Computed values

At the HISS level, Si_N in beta-trisilicon tetranitride (on N bonded to 3 Si at 1.73 Å on average, magnetization 0 μB per cell at charge +1 and 1 μB per cell at charge 0) (remark: one charge is never the lowest (negative U); such values missed their lab check) shows an emission width at 0 K (electron capture at charge +1) of 0.51 eV and an emission width at 0 K (hole capture at charge 0) of 0.44 eV. According to r2SCAN-D4//ωB97X-D3(BJ), the gas-phase dissociative electron attachment e⁻ + AsH2(OMe) → AsH2⁻ + OCH3 (remark: not checked against measurements) has a thermochemical threshold energy at 0 K of 1.43 eV. At the r2SCAN with HSE06 band edges level, B_N in orthorhombic silicon carbodiimide nitride [No. 41] (8b site, CN = 1 (C), d_avg = 1.21 Å) shows a zero phonon line (hole capture at charge 0) of 2.90 eV, a relaxation energy (hole capture at charge 0) of 2.17 eV, a mean phonon energy (hole capture at charge 0) of 52 meV, a lower bound on the Huang Rhys factor (hole capture at charge 0) of 41.8 and a classical barrier to nonradiative capture (hole capture at charge 0) of 0.06 eV. According to optB88-vdW//rev-vdW-DF2, splitting of chemisorbed SiHI3 into adsorbed SiI3 and a hydrogen adatom on Si-terminated MoSi2(112) with the tetragonal structure (remark: not checked against measurements; a pose with a barely broken bond is lower) has a reaction energy (each species adsorbed separately) of -1.32 eV. At the ωB97M-V//ωB97X-D3(BJ) level, the gas-phase dissociation CH2FCHF2⁻ (in loosely held pieces) → CH2FCF2⁻ (as loosely held pieces) + H (parent molecule: 1,1,2-trifluoroethane) (remark: not checked against measurements; the ion is at best metastable) shows a dissociation energy at 0 K of 1.61 eV. According to r2SCAN+rVV10, Al/W co-substituted ZrO2 (monoclinic, P21/c) with cation fractions of 6.25% and 3.12%, respectively (0 GPa, Zr29Al2WO64 quasirandom supercell, single configuration) has a mean Bader charge of Al of 2.60 e, a mean Bader charge of Zr of 2.68 e, a mean Bader charge of W of 3.13 e and a mean Bader charge of O of -1.34 e. According to PBEsol, hexagonal close-packed osmium (at the r2SCAN equilibrium geometry) has a ballistic conductance per area (across the (0001) plane) of 1.44 ×10¹⁵ S/m², a ballistic conductance per area (across the (10-10) plane) of 1.13 ×10¹⁵ S/m², a ballistic conductance per area (across the (11-20) plane) of 1.18 ×10¹⁵ S/m² and a ballistic conductance per area (across the (10-11) plane) of 1.34 ×10¹⁵ S/m². At the r2SCAN level, the (P_Si + O_i) complex in 4H-carborundum (4H phase, q = +1, Si and C lattice sites with 4 Si–C distances of 1.88–1.89 Å and 4 C–Si distances of 1.88–1.90 Å, respectively) (remark: such values missed their lab check) shows an initial-state Si 2p binding-energy shift from the perfect crystal (one atom 3.5 Å from the defect's centre) of 0.35 eV, an initial-state C 1s binding-energy shift from the perfect crystal (one atom 3.6 Å from the defect's centre) of 0.36 eV, an initial-state C 1s binding-energy shift from the perfect crystal (one atom 3.7 Å from the defect's centre) of 0.41 eV, an initial-state Si 2p binding-energy shift from the perfect crystal (one atom 3.9 Å from the defect's centre) of 0.53 eV and an initial-state Si 2p binding-energy shift from the perfect crystal (one atom 4.2 Å from the defect's centre) of 0.32 eV. At the ωB97M-V//PBE0-D3(BJ) level, the gas-phase reaction BMe2(OMe) → BHMe2 + HCHO (remark: not checked against measurements) shows a reaction enthalpy at 298 K of 231.8 kJ/mol, a Gibbs energy of reaction at 298 K and 1 bar of 184 kJ/mol, a Gibbs energy of reaction at 500 K and 1 bar of 151 kJ/mol and a Gibbs energy of reaction at 700 K and 1 bar of 118 kJ/mol. At the r2SCAN-D4//ωB97X-D3(BJ) level, gaseous SeMeCl (name: chloro(methyl)selenium) (remark: not checked against measurements) shows a vertical ionization energy of 8.69 eV, an adiabatic ionization energy of 8.62 eV, an adiabatic electron affinity of 1.56 eV and an anion vertical detachment energy of 2.79 eV. At the r2SCAN level, wurtzite AlN with Sc on 41.7% of the cation sites ((0001) film at +2% biaxial strain, one quasi-random Al28Sc20N48 cell) (remark: the same calculation in r2SCAN+rVV10 missed its lab check; functionals disagree widely) shows an electromechanical coupling kt² of 41.5 %. According to optB88-vdW//r2SCAN+rVV10, the reaction MoCl5 → MoCl4* + Cl* at a full inhibitor layer of ethanethiol (bound by EtSH → C2H5S* + ½ H2; 5.9 per nm²) on clean Mo(110) surface (lateral cell area: 1.54 nm²) (remark: not checked against measurements; the inhibitors move aside, over an unknown barrier; the top may be a constrained point on the way into the layer) has a transition-state energy (relative to the separated reactants) of -0.76 eV.